crystal; case; functional; remark; nuclear quadrupole coupling constant C_Q of ¹⁷O [MHz]
low-density amorphous InGaZnO4 (4.75 g/cm³); "O atom (bonded to 2 In and 1 Ga; 3.35 Å from the defect) at interstitial H (charge +1; as a hydroxyl; nearest metals In at 2.6 Å, In at 2.6 Å, In at 3.0 Å, Ga at 3.0 Å and Zn at 3.3 Å)"; LAK on r2SCAN geometries; "such values missed their lab check; a learned potential made the glass"; 4.18